Simulation summary

Within r²SCAN, Al in dilute solid solution in Ti3P-type Nb3Si is found to have a solution energy of Al on the Si site of -0.43 eV, a solution energy of Al on the Si site at saturation of 0.66 eV, a relaxation volume of Al on the Si site of 3.0 Å3 and a binding energy E_bind of the Al–vacancy pair (Al on the Si sublattice) of 0.07 eV.